First-principles data

Within r²SCAN, a Zn atom (bonded to 4 O; 3.31 Å from the defect) at an O vacancy holding one H (charge -1; as H on metal; the missing O was bonded to 1 In, 1 Ga and 2 Zn; nearest metals Zn at 1.6 Å, Zn at 1.9 Å, Ga at 2.2 Å, In at 2.6 Å and Ga at 3.0 Å) in melt-quenched amorphous InGaZnO4 (quench rate 3 K/ps) (remark: not checked against measurements; a learned potential made the glass; metals trap two of the electrons, and in HSE06 such forms are almost never as stable as charge +1; without the cell's charged background, about 0.2 eV higher per unit of positive charge; with the core hole its sign may differ) is found to have an initial-state zinc 1s core-electron binding energy minus its mean value in the film without defects of 0.34 eV and a Zn 1s binding energy shift in the initial-state approximation, relative to the same atom without the defect of 0.15 eV.
Within B2GP-PLYP-D3(BJ)//ωB97X-D3(BJ), the process e⁻ + ZrF2(NH2) → ZrF2 + NH2⁻ (dissociative attachment, gas phase) (remark: not checked against measurements; a ground state's spin is unsure) is found to have a thermochemical threshold at 0 K of 3.98 eV.
Within one-shot HSE06 on r2SCAN+rVV10 orbitals and geometries, a free-standing (111) film of 5 cation layers cut from non-polar orthorhombic (Pbcn) ZrO2 (indexed on a 5.0 × 5.6 × 5.2 Å cell, with 4 H2O taken up on each face per 48 Å² cell) (remark: not checked against measurements; the Pbcn crystal isn't quite a minimum; some molecules are loosely bound and turn easily; sensitive to the arrangement of H; the k-mesh can miss a band edge) is found to have an IP (average of both sides) of 7.93 eV, a mean electron affinity of the two faces of 1.70 eV and a theoretical band gap E_g (counting any surface states) of 6.23 eV.
CH3CCH/Al3Ti(110) (Al-terminated) was studied in rev-vdW-DF2 (remark: this method missed its lab check on binding energies), where its adsorption free energy in the harmonic approximation at 200 °C and 10 Pa equals -0.77 eV, its adsorption free energy in the harmonic approximation at 300 °C and 10 Pa equals -0.50 eV and its adsorption free energy in the harmonic approximation at 400 °C and 10 Pa equals -0.23 eV.